Task: estimate the r2SCAN meta-GGA result for Al substituting for Si at the Σ3 (111)[1-10] symmetric tilt grain boundary in fluorite NiSi2 (one solute atom per 0.88 nm²) (remark: not checked against measurements).
Answer: E_seg,min (from a substitutional site in bulk NiSi2, negative if bound) 0.57 eV

Q: What does r2SCAN meta-GGA give for NiSi2(111)/TiN(111) coincidence interface with Si and N terminations respectively, Sb on a Si site (solute replacing Si, d = 3.2 Å from the interface plane, solute density 1/0.88 nm⁻², coincidence cell 7:12, twist 10.9°, ε(TiN) = -2.8%, -2.8%) (remark: not checked against measurements; an idealized interface, with no sites tried inside the TiN)?
A: The segregation energy E_seg (zero: solute substituting in bulk NiSi2, negative: bound) is -1.20 eV.